Calculated properties

Task: estimate the DFT-PBEsol result for SiGe5 (P6_3mc, no. 186).
Answer: elastic stiffness coefficient c44 40.10 GPa, Poisson's ratio (Hill) 0.224, empirically predicted hardness HV 7.356 GPa, longitudinal acoustic velocity (polycrystalline average) 5.304 km/s, polycrystalline transverse sound velocity 3.164 km/s and elastic Debye temperature θD 370.7 K

Q: What does r²SCAN+SOC give for Zn4SSe2Te (R3m, no. 160)?
A: The N(E) within ~0.2 eV of EF is 0.164 states/eV per atom.

Task: estimate the DFT (LDA) result for Al6IrLa (P4/mmm, no. 123).
Answer: atomic volume 19 Å³ per atom

Q: What does r²SCAN+D3(BJ) give for In2TeSe (Cm, no. 8) (+1% uniaxial strain along [010])?
A: The calculated electronic band gap is 0.8 eV.

Task: estimate the PET-MAD-S 1.6 (machine-learned potential) result for BaSrF4 (P4/mmm) (1 + 1 superlattice).
Answer: E_form -4.2 eV/atom

Q: What does r²SCAN-L give for ZnCu2SiSSe3 (Cm, no. 8) (+1.6% biaxial strain in the (001) plane)?
A: The atomic volume is 21 Å³ per atom.

Task: estimate the DFT-r2SCAN result for Hg4S3Te (Amm2, no. 38) (on the lattice of Cd4S3Te) (remark: without LO-TO splitting).
Answer: maximum zone-center phonon frequency (no LO-TO splitting) 270 1/cm

Q: What does vdW-DF3-opt2 give for LaH2I (P-3m1, no. 164)?
A: The calculated Eg (direct) is 2.592 eV.